Simulation summary

- RuRh3Ga4 (space group Im-3m): r²SCAN energy to give off solid Ga 1.04 eV per atom
- RhPtGa (space group Pnma, No. 62): r²SCAN energy to give off solid Ga 1.52 eV per atom
- URhGa5 (space group P4/mmm, No. 123): r²SCAN energy to give off solid Ga 0.44 eV per atom
- RuRhGa2 (space group Fm-3m): r²SCAN energy to give off solid Ga 0.78 eV per atom